## bixbyite La2O3, substitutional Y impurity at the La site (Y_La), site 8a at 0 0 0
r²SCAN with HSE06 band edges results
ZPL position for electron capture by a center of charge +1: 4.38 eV
relaxation energy for electron capture in charge state +1: 1.10 eV
⟨ħω⟩ (e⁻ capture, initial q = +1): 46 meV
Huang–Rhys factor S (lower bound, electron capture, q = +1): 24.0
classical ΔEb for nonradiative electron capture at charge +1: 2.45 eV
PL band maximum ħω_max for radiative capture of a CBM electron in charge state +1: 3.28 eV